Computed values

Crystal; Symmetry; Case; Method; Result; experiment
Zn₅S₃F₄; P4̄m2, No. 115; -; r²SCAN+rVV10; "binding energy of a hydrogen-like donor 74.1 meV; orbital radius of a hydrogen-like donor 12.5 Å; static permittivity that screens a point charge 7.8"; -
iridium(IV) sulfide; Pnma, No. 62; -; HSE06 with spin-orbit coupling where it matters, averaged at 300 K, over all directions; mean hole mass in HSE06 1.60 mₑ; -
V₂OsB₂; Pmmn, No. 59; -; r2SCAN meta-GGA; energy of formation -0.70 eV per atom; -
MgBeSc₂O₅; Pbam, No. 55; -; r2SCAN meta-GGA; volume 10.7 Å³ per atom; -
Mg7O6F2; P-3m1; -; r2SCAN meta-GGA; energy of formation -3.12 eV per atom; -
WSi; Pnma; (101) surface; r2SCAN meta-GGA; work function 5.03 eV; -
lanthanum monosilicide; Cmcm, No. 63; -; r²SCAN+rVV10; energy of formation -0.82 eV per atom; LaSi (Pnma): formation enthalpy = -130 kJ/mol (298 K)
Zr3Al; Pm-3m; -; RPA on RPBE's orbitals, for r²SCAN's lowest face; surface energy by the RPA 1.94 J/m²; -